Computed values

orthorhombic beryllium silicon nitride(010) in Pna2_1, no. 33, outermost layer BeSiN2, subsurface BeSiN2 by r2SCAN => height of occupied surface states above the valence-band maximum (VBM) 0.43 eV, surface LUMO depth below the bulk conduction band minimum 1.17 eV, azimuthally averaged tensile surface stress -1.1 N/m
BaBi2O6 in Fddd, (111) surface, ending in O over Ba by r2SCAN => height of occupied surface states above the valence-band maximum (VBM) 0.24 eV, azimuthally averaged tensile surface stress 0.8 N/m
double perovskite Ca2ScSbO6(010), outermost layer 2 O, subsurface Ca by r2SCAN => height of occupied surface states above the valence-band maximum (VBM) 0.70 eV, surface LUMO depth below the bulk conduction band minimum 0.98 eV, azimuthally averaged tensile surface stress 0.5 N/m
InSiS3(2-1-15) in P-31m, no. 162, outermost layer S (out of In2S6), subsurface 3 S (out of In2S6), Si, In2S3 (out of In2S6), Si, Si, In2S5 (out of In2S6) and Si by r²SCAN+rVV10 => height of occupied surface states above the valence-band maximum (VBM) 0.93 eV, azimuthally averaged tensile surface stress 0.2 N/m
t-hafnia(100), outermost layer HfO2, subsurface HfO2 by r2SCAN => height of occupied surface states above the valence-band maximum (VBM) 0.18 eV, surface LUMO depth below the bulk conduction band minimum 0.82 eV, azimuthally averaged tensile surface stress 3.0 N/m
Mg3Nb2O8 in C2/m, (111) surface, ending in half a plane of O over half a plane of O and Mg by r2SCAN => height of occupied surface states above the valence-band maximum (VBM) 0.85 eV, azimuthally averaged tensile surface stress 0.5 N/m
GaRuO4(10-1) in P2_1/c, no. 14, outermost layer 2 O, subsurface GaRu by r2SCAN => height of occupied surface states above the valence-band maximum (VBM) 0.17 eV, azimuthally averaged tensile surface stress 1.0 N/m
YSc3O6(111) in Ia-3, no. 206, outermost layer 3 O, subsurface 6 O by r2SCAN => height of occupied surface states above the valence-band maximum (VBM) 0.36 eV, azimuthally averaged tensile surface stress 1.6 N/m
TiGeVO6 in P42nm, (110) surface, ending in 3 O over Ti2Ge2V2O6 by r²SCAN+U => height of occupied surface states above the valence-band maximum (VBM) 0.75 eV, surface LUMO depth below the bulk conduction band minimum 0.18 eV, azimuthally averaged tensile surface stress 1.4 N/m
Ni2P2O7 in C2/m, (110) surface, ending in 2 O over Ni by r²SCAN+U => height of occupied surface states above the valence-band maximum (VBM) 0.24 eV, surface LUMO depth below the bulk conduction band minimum 0.46 eV, azimuthally averaged tensile surface stress 2.4 N/m
SrGa2(P2O7)2(112) in P-1, no. 2, outermost layer a half layer of O, subsurface O by r2SCAN => height of occupied surface states above the valence-band maximum (VBM) 0.23 eV, surface LUMO depth below the bulk conduction band minimum 0.64 eV, azimuthally averaged tensile surface stress 2.3 N/m
SrRu2O6(0001) in P6_3/mcm, no. 193, outermost layer a half layer of Sr, subsurface 3 O by r2SCAN => height of occupied surface states above the valence-band maximum (VBM) 0.16 eV, azimuthally averaged tensile surface stress -1.1 N/m
nickelblödite (Na2Ni(SO4)2·4H2O), (011) face, outermost layer a half layer of O, subsurface a half layer of O, a half layer of O and Na by r²SCAN+U => height of occupied surface states above the valence-band maximum (VBM) 0.97 eV, surface LUMO depth below the bulk conduction band minimum 0.13 eV, azimuthally averaged tensile surface stress 0.0 N/m
Ba2NbWO6(110) in Fm-3m, no. 225, outermost layer a half layer of O, subsurface Ba2NbWO2 by r²SCAN+U => height of occupied surface states above the valence-band maximum (VBM) 0.15 eV, azimuthally averaged tensile surface stress 0.7 N/m
scheelite-type lithium scandium tetrafluoride(112), outermost layer F, subsurface F and F by r2SCAN => height of occupied surface states above the valence-band maximum (VBM) 0.40 eV, azimuthally averaged tensile surface stress 1.7 N/m
RbVF4·2H2O(11-1) in C2/c, no. 15, outermost layer Rb, subsurface H by r²SCAN+U => height of occupied surface states above the valence-band maximum (VBM) 0.15 eV, azimuthally averaged tensile surface stress -0.1 N/m
La3CuO6 in P2/m, (110) surface, ending in O over O and LaO by r2SCAN => height of occupied surface states above the valence-band maximum (VBM) 0.23 eV, azimuthally averaged tensile surface stress 1.2 N/m
sodium peroxide(10-11) in P-62m, no. 189, outermost layer a half layer of Na, subsurface Na and O by r2SCAN => height of occupied surface states above the valence-band maximum (VBM) 0.75 eV, surface LUMO depth below the bulk conduction band minimum 0.82 eV, azimuthally averaged tensile surface stress 0.3 N/m
Sr2LaSbO6(010) in P2_1/c, no. 14, outermost layer O, subsurface O and SrO by r2SCAN => height of occupied surface states above the valence-band maximum (VBM) 0.36 eV, surface LUMO depth below the bulk conduction band minimum 0.98 eV, azimuthally averaged tensile surface stress 0.6 N/m
Ca3Cr3(PO4)4 in P-1, (100) surface, ending in Ca over O by r²SCAN+U => height of occupied surface states above the valence-band maximum (VBM) 0.23 eV, surface LUMO depth below the bulk conduction band minimum 0.19 eV, azimuthally averaged tensile surface stress 0.1 N/m
LaErS3(10-3) in P2_1/m, no. 11, outermost layer S, subsurface Er, ErS, LaS and S by r2SCAN (remark: 4f levels left out) => height of occupied surface states above the valence-band maximum (VBM) 0.12 eV, azimuthally averaged tensile surface stress 0.8 N/m
Ba3Fe2PtO9(10-10) in P6_3mc, no. 186, outermost layer a half layer of Ba2Fe2, subsurface O by r2SCAN => height of occupied surface states above the valence-band maximum (VBM) 0.49 eV, azimuthally averaged tensile surface stress 0.0 N/m
Cs3AlTe3(010) in P2_1/c, no. 14, outermost layer Cs, subsurface Te by r²SCAN+rVV10 => height of occupied surface states above the valence-band maximum (VBM) 0.14 eV, azimuthally averaged tensile surface stress 0.1 N/m
CaSnF6 in Fm-3m, (100) surface, ending in F over CaSnF4 by r2SCAN => height of occupied surface states above the valence-band maximum (VBM) 0.78 eV, azimuthally averaged tensile surface stress 0.4 N/m